First-principles data

monoclinic CsH₄P₂Rb (No. 6) / GGA-PBEsol / static εr: 7.2
Ca2InSbO6 (C2/m), +1.6% biaxial strain in the (100) plane / r²SCAN / static εr: 41.0
CuAlSeTe (I212121) / r²SCAN (remark: doubtful) / static εr: 9.7
rhombohedral Cl₆GeNa₂Sn (No. 146), -1.5% strain applied along the [11̄00] axis / r²SCAN / static εr: 5.3
rhombohedral SSe₃Tl₃V (No. 160) / r²SCAN / static εr: 21.7
K2RbBiF6 (R3), +2% biaxial strain in the (11-20) plane / r²SCAN / static εr: 6.0
monoclinic In₂Li₂Se₃Te (No. 5) / r²SCAN / static εr: 8.6
monoclinic C₆Ca₃Mg (No. 6) / GGA-PBEsol / static εr: 12.3
orthorhombic InO₃Y, sheared by +2.25% between the [001] and [010] axes / r²SCAN / static εr: 37.3; vs experiment: unstrained InO3Y (hexagonal, P63cm): static permittivity = 10 (298 K, impedance analysis)
trigonal CdHSbSr (No. 156) / GGA-PBEsol (remark: doubtful) / static εr: 20.6
rhombohedral Al₇As₂P₅ (No. 160) / GGA-PBEsol / static εr: 10.8
cubic BaMgMoO₆Sr (No. 216) / AM05 / static εr: 32.5
SrAl2Te4 (I422), -0.75% biaxial strain in the (001) plane / r²SCAN / static εr: 11.1
tetragonal ordered Sc₀.₅In₀.₅N (No. 129) / SOGGA11 (remark: doubtful) / static εr: 33.0
rhombohedral LaO₉Sr₃Y₃ (No. 146) / GGA-PBEsol / static εr: 19.6
monoclinic Ca₃I₂MgNP (No. 6) / GGA-PBEsol / static εr: 15.2
CsRbTlInO4 (P2/m) / GGA-PBEsol / static εr: 14.4
hexagonal CaOSZn (No. 186), +1.5% strain applied along the [112̄0] axis / GGA-PBEsol / static εr: 11.1
tetragonal AtH₂Na₃ (No. 139), ε_biax = -2% in the (001) plane / GGA-PBEsol / static εr: 9.6
monoclinic Br₂HgO₂SnSr (No. 8) / GGA-PBEsol / static εr: 17.5
trigonal CN₂O₂Y₂ (No. 164), with the lattice vectors of Lu₂CN₂O₂ / GGA-PBEsol / static εr: 10.3
Rb2AgIrCl6 (I4/m) / GGA-PBEsol (remark: doubtful) / static εr: 9.0
RbK2H2F (I4/mmm), -0.75% biaxial strain in the (001) plane / r²SCAN / static εr: 6.8
orthorhombic O₂SrZn (No. 62) / r2SCAN+D3(BJ)-ATM / static εr: 12.9
YNbO4 (Cmc21), on the lattice of LaNbO4 / r²SCAN / static εr: 115.3
trigonal Be₇CdS₅Se₃ (No. 156), ε_biax = +0.5% in the (0001) plane / r²SCAN / static εr: 7.8
monoclinic Cs₂F₄O₂W (No. 12) / r2SCAN+D3(BJ)-ATM / static εr: 11.2
hexagonal AcRbS₂ (No. 194) / r²SCAN / static εr: 10.8
monoclinic Ga₂O₃, ε_biax = +1.5% in the (010) plane / r²SCAN / static εr: 11.2; vs experiment: unstrained Ga2O3 (C2/m): static permittivity = 9.8
trigonal CdCsI₆Sc (No. 149) / GGA-PBEsol / static εr: 8.7
ZnSe (P3m1), +2% biaxial strain in the (0001) plane / GGA-PBEsol (remark: doubtful) / static εr: 10.6; vs experiment: unstrained ZnSe (F-43m): static permittivity = 9.2 (300 K)
cubic LiNbOsPb (No. 216), with the lattice vectors of LiNbOsSn / DFT-LDA / static εr: 45.7